First-principles data

HSE06 predicts that a Zn atom (bonded to 5 O at 1.94 to 2.29 Å; 3.4 Å from the defect's centre; 0.5 Å into the amorphous InGaZnO4 from the interface) at C on O's site with added H (charge +5; 2.7 Å into the amorphous InGaZnO4 from the interface) in a stack of amorphous Al2O3 film on amorphous InGaZnO4 (remark: one small model of the interface; includes a wider rearrangement of the stack; atoms move off their sites) has a q_IAO(Zn) in the ground state of 1.56 e.